## zinc-blende GaAs, interstitial Ta (Ta_i), defect conc. 1E20/cm3, q = +2, 3 unpaired e⁻, excl. free-carrier scattering
r2SCAN + T-matrix and Boltzmann transport results
remark: this method missed its lab check on dopants that give free carriers; the defect's scattering is probably a little low; leaves out scattering by the defect's spin or reorientation
average defect scattering rate of 0.5 THz phonons from the force-constant difference alone: 0.017 ns⁻¹
average defect scattering rate of 1 THz phonons from the force-constant difference alone: 0.33 ns⁻¹
average defect scattering rate of 1.5 THz phonons from the force-constant difference alone: 3.5 ns⁻¹
average defect scattering rate of 2 THz phonons from the force-constant difference alone: 64 ns⁻¹
average defect scattering rate of 3 THz phonons from the force-constant difference alone: 97 ns⁻¹
average defect scattering rate of 4 THz phonons from the force-constant difference alone: 140 ns⁻¹

## 4H-SiC, interstitial Cl (Cl_i), polytype 4H, defect charge +1, defect conc. 1E20/cm3, excl. free-carrier scattering
HSE06 (partly with r2SCAN force constants) + T-matrix and Boltzmann transport results
remark: the same calculation in r2SCAN missed its lab check on dopants that give free carriers; the defect's scattering is probably a little low
average defect scattering rate of 2 THz phonons from the force-constant difference alone: 0.054 ns⁻¹
average defect scattering rate of 3 THz phonons from the force-constant difference alone: 0.31 ns⁻¹
average defect scattering rate of 4 THz phonons from the force-constant difference alone: 1.2 ns⁻¹
average defect scattering rate of 6 THz phonons from the force-constant difference alone: 11 ns⁻¹
average defect scattering rate of 8 THz phonons from the force-constant difference alone: 97 ns⁻¹
average defect scattering rate of 12 THz phonons from the force-constant difference alone: 96 ns⁻¹

## bixbyite In2O3, Fe-on-In substitution (FeIn), In site of S6 symmetry, q = +1, 4 unpaired e⁻, no free-carrier scattering, nd = 1×10²⁰ cm⁻³
HSE06 (partly with r2SCAN force constants) + T-matrix and Boltzmann transport results
remark: the same calculation in r2SCAN missed its lab check on dopants that give free carriers; the defect's scattering is probably a little low; leaves out scattering by the defect's spin or reorientation; the change in the bonds probably reaches beyond the atoms calculated
average defect scattering rate of 0.5 THz phonons from the force-constant difference alone: 0.019 ns⁻¹
average defect scattering rate of 1 THz phonons from the force-constant difference alone: 0.26 ns⁻¹
average defect scattering rate of 1.5 THz phonons from the force-constant difference alone: 1.3 ns⁻¹
average defect scattering rate of 2 THz phonons from the force-constant difference alone: 4.1 ns⁻¹
average defect scattering rate of 3 THz phonons from the force-constant difference alone: 45 ns⁻¹
average defect scattering rate of 4 THz phonons from the force-constant difference alone: 66 ns⁻¹

## GaInZnO4 (#160), Fe-on-Zn substitution (FeZn), ordered model, q = +2, spin moment 4 μB, without phonon-carrier scattering, n_def = 1×10²⁰ cm⁻³
r2SCAN + T-matrix and Boltzmann transport results
remark: this method missed its lab check on dopants that give free carriers; the defect's scattering is probably a little low; leaves out scattering by the defect's spin or reorientation; the real, disordered material conducts heat much less well
average defect scattering rate of 0.5 THz phonons from the force-constant difference alone: 0.022 ns⁻¹
average defect scattering rate of 1.5 THz phonons from the force-constant difference alone: 2.8 ns⁻¹

## cubic ZnTe, Sb-on-Te substitution (SbTe), q = -1, n_def = 1 × 10²⁰ cm⁻³, no scattering by free carriers
PBEsol (partly with r2SCAN force constants) + T-matrix and Boltzmann transport results
remark: the same calculation in r2SCAN missed its lab check on dopants that give free carriers; the defect's scattering is probably a little low; the change in the bonds probably reaches beyond the atoms calculated
average defect scattering rate of 0.5 THz phonons from the force-constant difference alone: 0.0074 ns⁻¹
average defect scattering rate of 1 THz phonons from the force-constant difference alone: 0.50 ns⁻¹
average defect scattering rate of 1.5 THz phonons from the force-constant difference alone: 15 ns⁻¹
average defect scattering rate of 2 THz phonons from the force-constant difference alone: 7.1 ns⁻¹

## rock-salt MgO, B-on-O substitution (BO), defect conc. 1E20/cm³, zero charge, 3 unpaired e⁻
PBEsol (partly with r2SCAN force constants) + T-matrix and Boltzmann transport results
remark: the same calculation in r2SCAN missed its lab check; leaves out scattering by the defect's spin or reorientation
average defect scattering rate of 2 THz phonons from the force-constant difference alone: 0.085 ns⁻¹
average defect scattering rate of 3 THz phonons from the force-constant difference alone: 0.52 ns⁻¹
average defect scattering rate of 4 THz phonons from the force-constant difference alone: 2.1 ns⁻¹
average defect scattering rate of 6 THz phonons from the force-constant difference alone: 21 ns⁻¹
average defect scattering rate of 8 THz phonons from the force-constant difference alone: 130 ns⁻¹
average defect scattering rate of 12 THz phonons from the force-constant difference alone: 140 ns⁻¹

## wurtzite ZnO, Pt-on-Zn substitution (PtZn), 1×10²⁰ defects per cm³ in the -1 charge state, 1 unpaired spin each, Pt displaced from the lattice site, without phonon-carrier scattering
PBEsol (partly with r2SCAN force constants) + T-matrix and Boltzmann transport results
remark: the same calculation in r2SCAN missed its lab check on dopants that give free carriers; the defect's scattering is probably a little low; leaves out scattering by the defect's spin or reorientation; the longest shear waves are probably too slow
average defect scattering rate of 0.5 THz phonons from the force-constant difference alone: 0.23 ns⁻¹
average defect scattering rate of 1 THz phonons from the force-constant difference alone: 8.8 ns⁻¹

## zinc-blende GaSb, S-on-Sb substitution (SSb), q = +1, n_def = 1 × 10²⁰ cm⁻³, no scattering by free carriers
PBEsol (partly with r2SCAN force constants) + T-matrix and Boltzmann transport results
remark: the same calculation in r2SCAN missed its lab check on dopants that give free carriers; the defect's scattering is probably a little low; the host's gap nearly or wholly closes in this functional
average defect scattering rate of 0.5 THz phonons from the force-constant difference alone: 0.011 ns⁻¹
average defect scattering rate of 1 THz phonons from the force-constant difference alone: 0.36 ns⁻¹
average defect scattering rate of 1.5 THz phonons from the force-constant difference alone: 15 ns⁻¹
average defect scattering rate of 2 THz phonons from the force-constant difference alone: 24 ns⁻¹
average defect scattering rate of 3 THz phonons from the force-constant difference alone: 46 ns⁻¹

## wurtzite AlN (P63mc), Au on Al's site, neutral, 2 unpaired electrons, 1e20 defects/cm³
r2SCAN + T-matrix and Boltzmann transport results
remark: this method missed its lab check; leaves out scattering by the defect's spin or reorientation; rough, as its electronic state depends on the k-points
average defect scattering rate of 2 THz phonons from the force-constant difference alone: 2.6 ns⁻¹
average defect scattering rate of 3 THz phonons from the force-constant difference alone: 41 ns⁻¹
average defect scattering rate of 4 THz phonons from the force-constant difference alone: 180 ns⁻¹
average defect scattering rate of 6 THz phonons from the force-constant difference alone: 160 ns⁻¹
average defect scattering rate of 8 THz phonons from the force-constant difference alone: 120 ns⁻¹
average defect scattering rate of 12 THz phonons from the force-constant difference alone: 120 ns⁻¹